compound	space group	system	theory	remark	maximum zone-center phonon frequency (no LO-TO splitting) [1/cm]
TaNb3P4	C2	-3% biaxial strain in the (001) plane	PBEsol	without LO-TO splitting	462
Fe5CoPtNi	No. 123	-	MACE-MPA-0 (machine-learned potential)	without LO-TO splitting	231
ordered In0.5Ga0.5Sb	No. 156	-	PBE+D3	without LO-TO splitting	219
Sn2GeP4	P21/m	-	PET-OMAD-S (machine-learned potential)	without LO-TO splitting	389